Calculated properties

When zinc blende Al0.67Sc0.33N with Ca on 8.33% of the cation sites and Ti on 8.33% of the cation sites (stress-free, one quasi-random Al24Sc16Ti4Ca4N48 cell) is calculated with r2SCAN+rVV10, the volume per cation site is 24.63 Å³. We ran r2SCAN+rVV10 on Ba,Ta co-doped antipolar orthorhombic Pbca HfO<sub>2</sub> with 3.12% Ba and 6.25% Ta on the cation sites (0 GPa, Hf<sub>29</sub>Ta<sub>2</sub>BaO<sub>64</sub> quasirandom supercell, single configuration) and found that its volume per cation site is 33.22 Å³. We ran r2SCAN+rVV10 on antipolar orthorhombic Pbca ZrO<sub>2</sub> with a beryllium cation fraction of 3.12% and a compensating oxygen-vacancy concentration of 1.56% of O sites (in-plane lattice fixed to the polar phase's (001) plane at +2% biaxial strain, most stable orientation of this phase, one Zr<sub>31</sub>BeO<sub>63</sub> special quasirandom structure) and found that its volume per cation site is 34.39 Å³ and its mean in-plane stress (positive if tensile) is 6.7 GPa. When Al<sub>0.67</sub>Sc<sub>0.33</sub>N in the sodium chloride structure with Hf occupying 4.17% of the cation positions and C occupying 4.17% of the anion positions (0 GPa, Al<sub>30</sub>Sc<sub>16</sub>Hf<sub>2</sub>C<sub>2</sub>N<sub>46</sub> quasirandom supercell, single configuration) is calculated with r2SCAN+rVV10, the volume per cation site is 19.16 Å³. When Ce-doped polar orthorhombic HfO<sub>2</sub> (Pca2₁) with Ce on 12.5% of cation sites ((001) layer, 0% biaxial strain, one quasi-random Hf<sub>28</sub>Ce<sub>4</sub>O<sub>64</sub> structure, lowest polarization-inversion path found with no constraint on the path, 32 formula units) is calculated with r2SCAN+rVV10, the volume per cation site (at the transition state) is 34.14 Å³ and the calculated band gap (at the transition state) is 2.35 eV. When (Ca, Hf)-codoped w-Al<sub>0.67</sub>Sc<sub>0.33</sub>N with Ca on 4.17% and Hf on 4.17% of cation sites (zero stress, single Al<sub>28</sub>Sc<sub>16</sub>Hf<sub>2</sub>Ca<sub>2</sub>N<sub>48</sub> SQS, lowest-energy unconstrained switching path found, 48 f.u. reversed) is calculated with r2SCAN+rVV10, the volume per cation site (at the transition state) is 22.79 Å³, the c/a ratio (at the transition state) is 1.261 and the calculated band gap (at the transition state) is 1.72 eV. When iron-doped wurtzite GaN (4.17% of cation sites) (zero stress, single Ga<sub>46</sub>Fe<sub>2</sub>N<sub>48</sub> SQS, lowest-energy unconstrained switching path found, 48 f.u. reversed) is calculated with r2SCAN+rVV10, the volume per cation site (at the transition state) is 23.21 Å³, the c/a ratio (at the transition state) is 1.643 and the calculated band gap (at the transition state) is 1.85 eV. We ran r2SCAN+rVV10 on HfO<sub>2</sub> (polar orthorhombic Pca2₁) doped with Er on 6.25% of the cation sublattice and charge-balanced by vacancies on 1.56% of O sites (in-plane lattice fixed to the polar phase's (001) plane at 0% biaxial strain, most stable orientation of this phase, one Hf<sub>30</sub>Er<sub>2</sub>O<sub>63</sub> special quasirandom structure) and found that its volume per cation site is 33.45 Å³ and its mean in-plane stress (positive if tensile) is 0.0 GPa. We ran r2SCAN+rVV10 on Pca2₁ HfO<sub>2</sub> with Y on 3.12% and P on 3.12% of the cation sites (zero stress, single Hf<sub>30</sub>YPO<sub>64</sub> SQS, lowest-energy unconstrained switching path found, 32 f.u. reversed) and found that its volume per cation site (at the transition state) is 33.29 Å³ and its calculated band gap (at the transition state) is 4.42 eV. When antipolar orthorhombic (Pbca) HfO2 with Y on 6.25% of the cation sites and Ta on 6.25% of the cation sites (clamped to the polar phase's (001) plane at +2% biaxial strain, in its own lowest orientation, one quasi-random Hf28Y2Ta2O64 cell) is calculated with r2SCAN+rVV10, the volume per cation site is 33.77 Å³ and the mean in-plane stress (positive if tensile) is 7.9 GPa. When ZrO<sub>2</sub> (polar orthorhombic Pca2₁) doped with Eu on 12.5% of the cation sublattice and charge-balanced by vacancies on 3.12% of O sites (0 GPa, Zr<sub>28</sub>Eu<sub>4</sub>O<sub>62</sub> quasirandom supercell, single configuration) is calculated with r2SCAN+rVV10 (remark: a more distorted form of the stress-free polar phase is lower), the volume per cation site is 35.02 Å³ and the mean polar displacement of the anions from their fluorite sites is 0.237 Å. When (Zn, Ti)-codoped w-AlN with Zn on 16.7% and Ti on 16.7% of cation sites ((0001) layer, +1% biaxial strain, one quasi-random Al<sub>32</sub>Zn<sub>8</sub>Ti<sub>8</sub>N<sub>48</sub> structure, lowest polarization-inversion path found with no constraint on the path, 48 formula units) is calculated with r2SCAN+rVV10, the volume per cation site (at the transition state) is 22.14 Å³, the c/a ratio (at the transition state) is 1.568 and the calculated band gap (at the transition state) is 1.15 eV. We ran r2SCAN+rVV10 on Ce-doped polar orthorhombic ZrO<sub>2</sub> (Pca2₁) with Ce on 12.5% of cation sites ((111) layer, +2% biaxial strain, one quasi-random Zr<sub>28</sub>Ce<sub>4</sub>O<sub>64</sub> structure, lowest polarization-inversion path found with no constraint on the path, 32 formula units) and found that its volume per cation site (at the transition state) is 35.41 Å³ and its calculated band gap (at the transition state) is 2.41 eV. We ran r2SCAN+rVV10 on antipolar orthorhombic (Pbca) HfO2 with N on 3.12% of the anion sites and F on 3.12% of the anion sites (supercell of Hf<sub>32</sub>O<sub>60</sub>N<sub>2</sub>F<sub>2</sub>, σ<sub>ij</sub> = 0 for all components) and found that its volume per cation site is 33.05 Å³. We ran r2SCAN+rVV10 on Be-Hf co-doped h-BN-like AlN (12.5% Be, 12.5% Hf of cation sites), constrained to be planar (0 GPa, Al<sub>36</sub>Be<sub>6</sub>Hf<sub>6</sub>N<sub>48</sub> quasirandom supercell, single configuration) and found that its volume per cation site is 20.20 Å³ and its c/a ratio is 1.292. When Hf<sub>0.5</sub>Zr<sub>0.5</sub>O<sub>2</sub> (polar orthorhombic Pca2₁) doped with Lu on 6.25% of the cation sublattice and charge-balanced by vacancies on 1.56% of O sites ((111) layer under equibiaxial strain of +2%, one Hf<sub>15</sub>Zr<sub>15</sub>Lu<sub>2</sub>O<sub>63</sub> special quasi-random cell, domain-wall-free switching with interchange of spacer and polar sublayers) is calculated with r2SCAN+rVV10, the volume per cation site (at the transition state) is 34.22 Å³ and the calculated band gap (at the transition state) is 4.10 eV. We ran r2SCAN+rVV10 on titanium-doped HfO<sub>2</sub>, antipolar orthorhombic phase (Pbca), dopant concentration 12.5% of cation sites (in-plane lattice fixed to the polar phase's (001) plane at 0% biaxial strain, most stable orientation of this phase, one Hf<sub>28</sub>Ti<sub>4</sub>O<sub>64</sub> special quasirandom structure) and found that its volume per cation site is 32.44 Å³ and its mean in-plane stress (positive if tensile) is 2.5 GPa. We ran r2SCAN+rVV10 on Zn-Ge co-doped h-BN-like AlN (16.7% Zn, 16.7% Ge of cation sites), constrained to be planar (0 GPa, Al<sub>32</sub>Zn<sub>8</sub>Ge<sub>8</sub>N<sub>48</sub> quasirandom supercell, single configuration) and found that its volume per cation site is 20.33 Å³ and its c/a ratio is 1.303. We ran r2SCAN+rVV10 on ZrO<sub>2</sub> (polar orthorhombic Pca2₁) doped with Al on 12.5% of the cation sublattice and charge-balanced by vacancies on 3.12% of O sites (in-plane lattice fixed to the polar phase's (111) plane at 0% biaxial strain, most stable orientation of this phase, one Zr<sub>28</sub>Al<sub>4</sub>O<sub>62</sub> special quasirandom structure) (remark: the best-oriented polar phase is strongly distorted) and found that its volume per cation site is 33.34 Å³ and its mean in-plane stress (positive if tensile) is -0.2 GPa. We ran r2SCAN+rVV10 on antipolar orthorhombic (Pbca) Hf0.5Zr0.5O2 with Sc on 9.38% of the cation sites and V on 9.38% of the cation sites (stress-free, one quasi-random Hf13Zr13Sc3V3O64 cell) and found that its volume per cation site is 32.55 Å³. When polar orthorhombic (Pca21) Hf0.5Zr0.5O2 with N on 3.12% of the anion sites and F on 3.12% of the anion sites (stress-free, one quasi-random Hf16Zr16O60N2F2 cell, lowest unconstrained path found for polarization reversal in 32 formula units) is calculated with r2SCAN+rVV10, the volume per cation site (at the transition state) is 33.42 Å³ and the calculated band gap (at the transition state) is 4.15 eV. When Pca2₁ HfO<sub>2</sub> with Ca on 6.25% and Nb on 12.5% of the cation sites (zero stress, single Hf<sub>26</sub>Nb<sub>4</sub>Ca<sub>2</sub>O<sub>64</sub> SQS, homogeneous polarization switching via the tetragonal phase) is calculated with r2SCAN+rVV10 (remark: the tetragonal structure is distorted), the volume per cation site (at the transition state) is 33.44 Å³ and the calculated band gap (at the transition state) is 3.46 eV. We ran r2SCAN+rVV10 on wurtzite AlN with Zn on 8.33% of the cation sites and Zr on 8.33% of the cation sites ((0001) film at -1% biaxial strain, one quasi-random Al40Zn4Zr4N48 cell, lowest unconstrained path found for polarization reversal in 48 formula units) and found that its volume per cation site (at the transition state) is 21.79 Å³, its c/a ratio (at the transition state) is 1.636 and its calculated band gap (at the transition state) is 2.66 eV. We ran r2SCAN+rVV10 on HfO<sub>2</sub> (polar orthorhombic Pca2₁) doped with Cr on 12.5% of the cation sublattice and charge-balanced by vacancies on 3.12% of O sites (zero stress, single Hf<sub>28</sub>Cr<sub>4</sub>O<sub>62</sub> SQS, lowest-energy unconstrained switching path found, 32 f.u. reversed) (remark: the saddle is unconfirmed) and found that its volume per cation site (at the transition state) is 32.97 Å³ and its calculated band gap (at the transition state) is 1.57 eV.